Simulation summary

formula; space group; case; method; remark; result
amorphous Si2N2O with 1.7 NH2, 3.4 OH and 3.4 NH per nm²; -; reaction NH2* + H2O2 → OOH* + NH3 (surface group's replacement), slab model with a 1.18 nm² lateral cell; transition-state theory on RPBE//r2SCAN+rVV10; "not checked against measurements; its edge-sharing tetrahedra may be unusually reactive; one patch of a glass that a learned potential made"; "log10 of the number of barrier crossings per second per free site from the gas at 1 Torr, 100 °C -15.1; log10 of the number of barrier crossings per second per free site from the gas at 1 Torr, 200 °C -11.9; log10 of the number of barrier crossings per second per free site from the gas at 1 Torr, 300 °C -9.9; log10 of the number of barrier crossings per second per free site from the gas at 1 Torr, 400 °C -8.4; log10 k_ads→TS (k in s⁻¹) at 100 °C -5.7; log10 k_ads→TS (k in s⁻¹) at 200 °C -2.2"
α-quartz silica; P3₂21, No. 154; Si-site B next to Si-site Mg, charge -2, spin 1/2, about C1 symmetry, nucleus: O with 1 B at 1.46 Å and 1 Si at 1.59 Å, 2.31 Å from the atom with the most spin; HSE06; -; "isotropic hyperfine interaction with the oxygen-17 nucleus -3.80 MHz; b(¹⁷O) in A∥ = a + 2b -9.92 MHz; ¹⁷O quadrupole coupling constant -5.88 MHz; quadrupole asymmetry parameter 0.39; Voronoi spin population of the atom 0.052 electrons; site-projected net spin of s character (PAW sphere) 0.001 electrons"
bcc Mo Σ5 (210)[001] symmetrical tilt grain boundary with Zn impurity; -; one segregated atom for every 0.89 nm² of boundary; RPBE; the same calculation in r2SCAN missed its lab check; lowest segregation energy, referenced to a substitutional site in bulk Mo (negative values favour segregation) -0.52 eV
gaseous CF3OCHF2; -; name: difluoromethyl trifluoromethyl ether; ωB97M-V without VV10//ωB97X-D3(BJ); -; "molecular dipole moment 1.30 D; rotationally averaged electronic polarisability in the static limit 5.40 Å3"
an adlayer of CH2CHCH2 on Ir(111); -; 1.03 nm² cell; r2SCAN+rVV10//rev-vdW-DF2; lies above a mixture of thinner and denser layers in rev-vdW-DF2; E_form per adsorbate (mean, 5.8 nm⁻², reference states CH₄(g), H₂(g)) 2.83 eV
SiMe2(NMe2)2 adsorbed on bare Ta(110); -; coverage 0.81 per nm², intact; rev-vdW-DF2; "the same calculation in r2SCAN+rVV10 missed its lab check; at best metastable, as a reacted form is lower in r2SCAN+rVV10"; adsorbate binding energy Eb (more negative = stronger binding) -1.40 eV
C₆H₆ adsorbate on the silicon-terminated (111) face of TiSi₂ in the C54 structure; -; -; r2SCAN+rVV10//rev-vdW-DF2; the same calculation in rev-vdW-DF2 missed its lab check on binding energies; "harmonic free energy of adsorption at 10 Pa and 200 °C 0.61 eV; harmonic free energy of adsorption at 10 Pa and 300 °C 0.83 eV; harmonic free energy of adsorption at 10 Pa and 400 °C 1.04 eV"
hexagonal palladium silicide (Pd₂Si); P6̄2m, No. 189; H in an interstitial position, at 1 bar H₂, assuming no compound formation; r2SCAN+rVV10 on rescaled r2SCAN geometries; not checked against measurements; "base-10 logarithm of the solid solubility of hydrogen at 100 °C in atoms per matrix atom -12.0; base-10 logarithm of the solid solubility of hydrogen at 400 °C in atoms per matrix atom -7.9; base-10 logarithm of the solid solubility of hydrogen at 800 °C in atoms per matrix atom -5.9"
Au atom occupying an W site in amorphous WN; -; arithmetic mean over sites; PBEsol on r2SCAN geometries; "not checked against measurements; a learned potential made the glass; some hops differ from the host atom's; only 2 sites gave a value; sites were chosen for an easy hop of the host's atom"; binding energy with an adjacent tungsten vacancy, positive when binding is favorable -0.41 eV
amorphous indium gallium zinc oxide with an atomic ratio of In:Ga:Zn = 2:1:3; -; "In atom (neighbours O at 2.11, 2.13, 2.18, 2.22, 2.27 and 2.36 Å; nearest metal In at 3.07 Å; 4.39 Å from the defect) at an O vacancy holding one H (charge 0; as H on metal; the missing O was bonded to 2 In, 1 Ga and 1 Zn; nearest metals In at 1.7 Å, In at 1.8 Å, Ga at 2.5 Å, Zn at 2.6 Å and Zn at 3.2 Å)"; LAK on r2SCAN geometries; "a learned potential made the glass; this form is never the stable one in HSE06"; "spin-up minus spin-down s-electron count in the atomic PAW sphere -0.001 electrons; α minus β p-electron population in the atom's PAW sphere -0.001 electrons; atomic d spin population ρd within the PAW radius 0.000 electrons"
reaction Al(acac)* → Al* + acac* on Al/Sc-terminated Al3Sc(111); -; acac: acetylacetonate; optB88-vdW//rev-vdW-DF2; this method puts whole depositions too far uphill; ΔrE for separately adsorbed species -0.13 eV
GaN:Lu (8.33 cat%), layered hexagonal structure with the layers fixed flat; -; Ga₄₄Lu₄N₄₈ SQS supercell, one configuration, coherent with wurtzite (0001) at +1% biaxial strain; HSE06 on r2SCAN+rVV10 geometries; not checked against measurements; total energy difference with respect to the wurtzite-phase film 471.1 meV per formula unit
the gas-phase dissociation Zr(OMe)2 → Zr(OMe) + OCH3; -; -; r2SCAN-D4//ωB97X-D3(BJ); "not checked against measurements; a ground state's spin is unsure"; BDE(0 K) 4.87 eV
monoclinic InAl₇N₈; Cm, No. 8; N-site As, ordered compound, not a random alloy, Wyckoff site 2a, 4 × Al at d_avg = 1.94 Å; r2SCAN with HSE06 band edges; the host's gap may be too narrow; "(+2/+1) thermodynamic transition level above the valence band edge 0.57 eV; (+2/+1) thermodynamic transition level below the conduction band edge 3.96 eV; (+1/0) thermodynamic transition level above the valence band edge 1.26 eV; (+1/0) thermodynamic transition level below the conduction band edge 3.27 eV"
gas-phase dissociative electron attachment e⁻ + GeH3Ph → GeH3 + Ph⁻; -; -; B2GP-PLYP-D3(BJ)//ωB97X-D3(BJ); not checked against measurements; thermochemical threshold at 0 K 2.75 eV
monoclinic (P21/c) HfO₂ with Gd on 12.5% and Ge on 6.25% of cation sites and compensating vacancies on 3.12% of O sites; -; zero pressure, one Hf₂₆Gd₄Ge₂O₆₂ SQS; HSE06; "not checked against measurements; a more distorted form of the stress-free monoclinic phase is lower"; "shortest lattice parameter of the pseudocubic cell 5.137 Å; bpc (apc ≤ bpc ≤ cpc) 5.190 Å; longest edge of the pseudocubic cell 5.365 Å"